{"formula": "ordered Mg0.2Hg0.8Se", "sg": "I-4m2", "xc": "PET-OMat-S (machine-learned potential)", "remark": "without LO-TO splitting", "highest optical phonon frequency at Γ [cm^-1]": 271}